First-principles data

the SnGeO$_{4}$(010) surface (space group No. 14) (7.0 Å film) was studied in MACE-MPA-0 (machine-learned potential), where its surface energy γ equals 0.96 J m⁻². Within DFT-r2SCAN, a 2D sheet of GaIn$_{2}$Al$_{3}$Se$_{6}$ (remark: doubtful: it includes the strain energy of another functional's geometry) is found to have a mixing enthalpy ΔH$_{mix}$ with respect to In$_{5}$GaSe$_{6}$ and Al$_{5}$GaSe$_{6}$ in the same 2D structure of -20.18 meV per atom. Within DFT-PBEsol, Bi substituting for Pb in PbFe2SnO6 (space group R3) (1 in 4) (remark: doubtful) is found to have a substitution energy of -0.09 eV. SnAgAuCu (space group No. 216) was studied in r²SCAN+rVV10 (remark: doubtful: it includes the strain energy of another functional's geometry), where its E$_{mix}$ (ref. Cu$_{2}$AgSn and Au$_{2}$AgSn, both Fm-3m) equals 33.86 meV per atom. Within PBE+D3, the Zn$_{4}$S$_{3}$Se(11-20) surface (space group No. 156) (3.8 Å film) is found to have an IP of 6.18 eV. Within DFT (LDA), the α-Sn(001) surface (space group No. 227) (8.2 Å film, hydrogen-capped) is found to have a CBM depth below vacuum of 4.10 eV. Within revPBE, substitutional bismuth on the tellurium site (Bi$_{Te}$) in rock-salt BaTe (space group No. 225) (1 in 16) is found to have a net spin magnetization integrated over the cell of 1 μ_B and a largest local spin magnetic moment μ$_{spin}$ of 0.546 μ_B. Within DFT (LDA), spinel ZnIn2O4 (space group Fd-3m) (remark: doubtful) is found to have a harmonic mean of the directional hole effective masses of 1.676 m_e. C15 HfW2 (space group Fd-3m) was studied in DFT-PBE, where its electronic density of states near the Fermi level (within about 0.4 eV) equals 0.455 states/eV per atom. The (010) surface of NaLiS2 (space group C2/m) (11.4 Å film) was studied in DFT (LDA) (remark: doubtful: it includes the strain energy of another functional's geometry), where its surface energy γ equals 0.61 J m⁻². Within DFT-PBE, CdMg$_{3}$F$_{8}$ (space group No. 10) (remark: doubtful: the cell isn't fully relaxed) is found to have a mean atomic volume of 12.8 Å³ per atom. Within r²SCAN+D3(BJ), a sheet of VMoO5 (space group P4/n) (1 layer) is found to have a magnetization M of 0.14 μB per atom.